YLuGe2O7 [C2] was studied in PBEsol, where its formation energy from the elements equals -2.65 eV atom⁻¹.

EuC<sub>2</sub> [I4/mmm] was studied in HSE06, where its formation energy from the elements equals -0.05 eV atom⁻¹. Experiment gives EuC2 (phase not stated) a formation enthalpy of -38.3 kJ/mol (298 K).

RuAl<sub>5</sub> [I4/mcm] was studied in TM, where its formation energy from the elements equals -0.26 eV atom⁻¹.

Within PET-OMat-S (machine-learned potential), HfZr<sub>2</sub>Cu [P4/mmm] is found to have a formation energy from the elements of -0.11 eV atom⁻¹.

BiSbTe<sub>2</sub>Cl<sub>2</sub> [Pm] was studied in r2SCAN+D3(BJ), where its formation energy from the elements equals -0.63 eV atom⁻¹.

Cs2MoOF5 [I4mm] was studied in r2SCAN, where its formation energy from the elements equals -2.91 eV atom⁻¹.

TiMn<sub>2</sub>Si [Fm-3m] was studied in mBEEF (remark: doubtful), where its formation energy from the elements equals -0.36 eV atom⁻¹.

Within HSE06, Ba2LaRuO6 [R-3] (remark: not the ground state) is found to have a formation energy from the elements of -2.46 eV atom⁻¹.

Within LDA, LaCuAs<sub>2</sub> [R-3m] (remark: doubtful: it includes the strain energy of another functional's geometry) is found to have a formation energy from the elements of -0.57 eV atom⁻¹.

Within PBEsol, Ti<sub>3</sub>W<sub>5</sub> [Pmm2] is found to have a formation energy from the elements of 0.04 eV atom⁻¹.

Within LDA, Rb<sub>2</sub>KTlCl<sub>4</sub> [P2/m] is found to have a formation energy from the elements of -1.85 eV atom⁻¹.

Within MACE-MPA-0 (machine-learned potential), TiMo<sub>4</sub>AlC<sub>2</sub> [P-6m2] is found to have a formation energy from the elements of -0.17 eV atom⁻¹.